Calculated properties

Calculations on the Ru_i (q = 0) defect in 6H-perovskite Ba3CaRu2O9 (30-atom cell) with DFT (r2SCAN) (remark: not the ground state) yield a net magnetic moment of the simulation cell (spin only) of 8 μB and a largest on-site spin moment of 1.363 μB.
With HISS+SOC, we obtain for a (010)-oriented GaAlNSb surface [Cc, No. 9] (3.7 Å film) a CBM depth below vacuum of 3.43 eV.